First-principles data

Crystal  Space group  System  Method  Remark  Result
Ta₄C₂N(112̄0) surface  R3̄m, rhombohedral  7.8 Å thick  r2SCAN  -  density of states within about 0.2 eV of the Fermi energy 0.541 states/eV per atom
Pd2Al  I4/mmm  (100) surface, 13.2 Å film  PBEsol  -  workfunction 4.4 eV
MgLaPd2Ge2  P-3m1  (10-10) surface, 11.2 Å film  PBEsol+DMFT  -  largest paramagnetic-state d-shell local moment at long times 0.022 μ_B; largest instantaneous d-shell magnetic moment 0.708 μ_B; mass enhancement m*/m 1.007
TiMo₃Se₈  Pmm2, orthorhombic  P replacing Se (site 3 of 4), 1 in every 16 substituted  LDA  doubtful: it includes the strain energy of another functional's geometry  substitution energy E_sub 1.2 eV
TaTiRu₄Rh₂Al₄  I4mm, tetragonal  -  LAK  doubtful: it includes the strain energy of another functional's geometry  TiRu₂RhAl₂–TaRu₂RhAl₂ mixing energy (P4mm endmembers as reference) -16.36 meV/atom
Al₈P₅Bi₃  Pm, monoclinic  -  r2SCAN  -  E_form -0.4 eV/atom
Ca₂Pb₄Se₃S₃  Pmmm, orthorhombic  -  LAK  -  absorption edge at α = 10 μm⁻¹ 2.603 eV; reflectance at 589 nm 31.07 %; n at 589 nm 3.518; extinction coefficient at 589 nm 0.033; n at 193 nm 1.333; extinction coefficient at 193 nm 2.079
Be₂CdHgTe₄  I4̄, tetragonal  neutral Hg vacancy, 40-site supercell  r2SCAN  -  calculated largest spacing between adjacent energy levels near the Fermi level 1.653 eV; calculated HOMO-LUMO energy gap ΔE_HL 0.000 eV
CoIrRu₁₆  C2/m, monoclinic  -  PBEsol  -  E_form 0.1 eV/atom
Mg₃Pd₂Ag₃(101̄0) surface  P6̄2m, hexagonal  18.8 Å thick  optB88-vdW  -  density of states within about 0.2 eV of the Fermi energy 0.325 states/eV per atom
Ti₂Co₃IrPt₂  C2/m, monoclinic  -  r²SCAN+SOC  doubtful  density of states within about 0.4 eV of the Fermi energy 0.567 states/eV per atom; maximum spin magnetic moment on a single atom 1.608 μ_B; maximum absolute site-resolved orbital moment m_orb 0.067 μ_B
Mg₃Cd₂ZnSe₆  P3m1, trigonal  -  r2SCAN  -  cell length a 4.219 Å; c-axis lattice parameter 20.67 Å
Cd₂Hg₂STe₃  Pmm2, orthorhombic  neutral Hg on the Cd site (next to 2 S and 2 Te), 32-site supercell  PBEsol+D3(BJ)  -  calculated HOMO-LUMO energy gap ΔE_HL 0.000 eV
wadsleyite (Mg2SiO4)  Imma  C substituting for Si, 1 in 8  r²SCAN+rVV10  -  substitution energy E_sub 6.6 eV
Ti3GaCN  P-3m1  neutral Ti vacancy (next to 6 N), 48-atom cell, from the pure elements  HSE06  doubtful: it includes the strain energy of another functional's geometry  E_form 3.0 eV
PdSeO₃ (palladium selenite)  -  P replacing O (3-fold site) in a sheet, 1 in every 18 substituted  r2SCAN  doubtful  E_vac − E_VBM 5.2 eV